First-principles data

HfO2(001) (monoclinic, clean surface), surface Hf atom (bonded to 4 O, and to 2 O of the adsorbate; 0.7 Å below the adsorbate-free surface's top heavy atom) beside reacted hexafluoroacetylacetone (enol) (split into C5HF6O2 (on Hf and O) and H (on O)), adsorbed at an areal density of 0.95/nm² by PBEsol ΔSCF on r2SCAN+rVV10 geometries (remark: its lab check passed, but had no case like this; the surface is metastable, as it has a lower form; its calibration, in a metal, may not carry over; other products may be lower; less sure for a transition metal in a compound) => Hf 4f7/2 core-level binding energy (CLBE, from the surface's pre-adsorption vacuum level, aligned to one measured peak) 21.51 eV
OH-terminated anatase TiO2(001) (4.7 terminal OH nm⁻²), N atom (bonded to 2 C, and to Ti of the surface) of intact adsorbed pyridine, adsorbed at an areal density of 0.78/nm² by r2SCAN+rVV10 (remark: the real surface's full reconstruction is left out) => nitrogen–carbon bond length 1.34 angstrom, adsorbate–surface N–Ti bond length 2.35 angstrom, perpendicular height above the outermost heavy atom of the adsorbate-free substrate 0.6 angstrom